DFT results

1. gaseous SnMeI2, name: diiodo(methyl)tin: binary-encounter-Bethe (BEB) theory on Hartree-Fock orbitals with an ωB97M-V threshold (remark: not checked against measurements) total electron-impact ionization cross section at 70 eV 17.1 Å², total electron-impact ionization cross section at 100 eV 15.6 Å², total electron-impact ionization cross section at 200 eV 11.3 Å², total electron-impact ionization cross section at 500 eV 6.21 Å², total electron-impact ionization cross section at 1000 eV 3.66 Å²
2. gaseous TeHEt, name: ethylhydridotellurium: binary-encounter-Bethe (BEB) theory on Hartree-Fock orbitals with an ωB97M-V threshold (remark: not checked against measurements) total electron-impact ionization cross section at 70 eV 11.2 Å², total electron-impact ionization cross section at 100 eV 10.5 Å², total electron-impact ionization cross section at 200 eV 7.87 Å², total electron-impact ionization cross section at 500 eV 4.42 Å², total electron-impact ionization cross section at 1000 eV 2.63 Å²